Calculated properties

| crystal | symmetry | system | functional | D(E) averaged from about 0.4 eV below to about 0.4 eV above EF [states/eV per atom] |
|---|---|---|---|---|
| Y₈GaSb₃Te₄ | R-3m | neutral antisite Ga on the Sb sublattice, 32-atom supercell | PBEsol | 0.340 |
| Ca₂CoC | I-42d | Sr-on-Ca substitution, sublattice concentration 1/12 | r2SCAN+SOC | 0.590 |
| In₆AsSb₅ | P4mm | neutral Sb vacancy defect (site 1 of 5), 24-atom supercell | rMS-RPBEl | 0.434 |
| Ti4ZnN2 | Cmcm | - | LDA | 0.484 |
| TaW3Mo4 | Pmmm | Re substituting for W (site 2 of 2), 1 in 12 | vdW-DF3-opt1 | 0.503 |
| SrGa6 | P4/mmm | - | HSE06 | 0.255 |
| SrMgRh₄ | F-43m | neutral O at an interstitial site, 24-atom supercell | PBEsol | 1.056 |
| CaYNi₂As₂ | P-3m1 | - | AM05 | 0.592 |